DFT results

Within r2SCAN+rVV10, tetragonal (P42/nmc) HfO2 doped with 12.5 cation% Si clustered on neighboring cation sites (stress-free, Hf28Si4O64 cell) (remark: not checked against measurements; the tetragonal cell is distorted, and is tetragonal only on average) is found to have a Hill average of the bulk modulus, K_H of 200 GPa and a G_H of 70 GPa.
HfO2 in the polar orthorhombic Pca2_1 structure with La replacing 6.25% of the cations and O vacancies on 1.56% (compensating) and 3.12% (uncompensated) of the O sites (stress-free, one quasi-random Hf30La2O61 cell) was studied in HSE06 hybrid DFT (remark: not checked against measurements), where its Hill average of the bulk modulus, K_H equals 196 GPa and its G_H equals 102 GPa.
Within r2SCAN+rVV10, polar orthorhombic (Pca21) HfO2 with In on 12.5% of the cation sites and compensating vacancies on 3.12% of the O sites (stress-free, one quasi-random Hf28In4O62 cell) (remark: not checked against measurements) is found to have a Hill average of the bulk modulus, K_H of 212 GPa and a G_H of 101 GPa.
polar orthorhombic (Pca21) ZrO2 with Sn on 3.12% of the cation sites and uncompensated vacancies on 3.12% of the O sites (stress-free, one quasi-random Zr31SnO62 cell) was studied in HSE06 hybrid DFT (remark: not checked against measurements), where its Hill average of the bulk modulus, K_H equals 188 GPa and its G_H equals 99 GPa.